Simulation summary

Formula, System, Method, Remark, Distance from the attacked C to the double bond's other C [Å], Distance between the attacked C and the F of the molecule [angstrom], d(F_molecule–H_transferred) [angstrom], Distance from the double bond's other C to the transferred H [Å]
a-C:H with a hydrogen content of 36 at.% (simulation cell C96H54), "reaction C=C + HF → C(F)-CH of one molecule with one C=C bond, at one 1.34 Å bond picked as typical, with the attacked C bonded to 3 C, and the double bond's other C to 1 H and 2 C at angles of 118° and 118° to the bond, in the product", r2SCAN+rVV10, the glass is a bond-switching model, 1.50, 1.43, 2.43, 1.08